{"compound": "4H-SiC", "space_group": "P63mc", "system": "Sc on Si's site, in its lowest form at each charge", "method": "hybrid DFT (HSE06)", "remark": "not checked against measurements", "relaxation volume in charge state -1 with the Fermi level at the valence band maximum [Å3]": 9.9, "charge-state -1 relaxation volume, Fermi level pinned to the conduction band edge [Å3]": 9.5, "rate of change of the formation energy with equibiaxial tensile strain in (001), charge -1, Fermi level at the top of the valence band [meV/%]": -270, "linear coefficient of E_f(ε) for uniaxial stress in the [100] direction, ε > 0 in tension, charge state -1, εF at the VBM [meV/%]": -107}
{"compound": "monoclinic HfO2", "space_group": "P21/c, no. 14", "system": "vacant oxygen site complexed with fluorine at the oxygen position, most stable configuration of each charge state", "method": "DD-r2SCAN", "remark": "not checked against measurements", "relaxation volume ΔV_rel of the 0 charge state [Å3]": -0.3}
{"compound": "Si-I", "system": "substitutional copper dopant, most stable configuration of each charge state", "method": "DFT (r2SCAN)", "relaxation volume in charge state -2 with the Fermi level at the valence band maximum [Å3]": -4.1, "charge-state -2 relaxation volume, Fermi level pinned to the conduction band edge [Å3]": 1.6, "biaxial strain coefficient of the defect formation energy ((001) plane, tensile positive), lowest value over all orientations, charge state -2, Fermi energy at the valence-band edge [meV/%]": -43, "max. slope of formation energy vs. (001) biaxial tensile strain across orientational variants of the defect, q = -2, EF = VBM [meV/%]": 68, "dE_f/dε for uniaxial stress ∥ [110] (ε > 0 in tension, q = -2, EF = E_VBM, min. over orientations) [meV/%]": -20, "maximum strain derivative of the defect formation energy over orientations, uniaxial tension along [110], charge state -2, Fermi level at the VBM [meV/%]": 32}
{"compound": "wurtzite AlN", "system": "lithium at the aluminum position complexed with boron at the aluminum position, most stable configuration of each charge state", "method": "hybrid DFT (HSE06)", "remark": "not checked against measurements", "relaxation volume in charge state -2 with the Fermi level at the valence band maximum [Å3]": -6.2, "charge-state -2 relaxation volume, Fermi level pinned to the conduction band edge [Å3]": -20.1, "rate of change of the formation energy with equibiaxial tensile strain in (001), charge -2, Fermi level at the top of the valence band [meV/%]": -126, "dE_f/dε for uniaxial stress ∥ [100] (ε > 0 in tension, q = -2, EF = E_VBM, min. over orientations) [meV/%]": -70, "maximum strain derivative of the defect formation energy over orientations, uniaxial tension along [100], charge state -2, Fermi level at the VBM [meV/%]": -27}